Calculated properties

At the DFT-r2SCAN level, crystalline silicon (Fd-3m) with 7.7×10²⁰ cm⁻³ of manganese impurities occupying 1.56% of the lattice sites (periodic dopant array, charge state q = 0, cell fixed to the undoped r2SCAN lattice, local symmetry -43m, no SOC) (remark: not checked against measurements; the valence band edge is ill-defined) shows a theoretical mean energy of the majority-spin Mn d level in the gap (above the valence band edge) of 0.29 eV, a theoretical bottom of the majority-spin Mn d level in the gap (above the valence band edge) of 0.01 eV, a theoretical top of the majority-spin Mn d level in the gap (above the valence band edge) of 0.57 eV, a filling of the majority-spin Mn d level in the gap of 54 % and a share on Mn of the majority-spin Mn d level in the gap of 30 %.
At the LAK on r2SCAN+rVV10 geometries level, manganese-doped 2H-MoSe2 (P63/mmc) at a doping level of 6.7×10²⁰ atoms/cm³ (4.17% Mo-site substitution) (3D bulk layered phase, charge-neutral ordered dopants, undoped r2SCAN+rVV10 cell, mm2 dopant site, no spin-orbit) (remark: not checked against measurements; another form is close in energy, and other methods may prefer it; the valence band edge is ill-defined) shows a theoretical mean energy of the majority-spin Mn d level in the gap (above the valence band edge) of 0.95 eV, a theoretical bottom of the majority-spin Mn d level in the gap (above the valence band edge) of 0.80 eV, a theoretical top of the majority-spin Mn d level in the gap (above the valence band edge) of 1.06 eV, a filling of the majority-spin Mn d level in the gap of 0.0 % and a share on Mn of the majority-spin Mn d level in the gap of 38 %.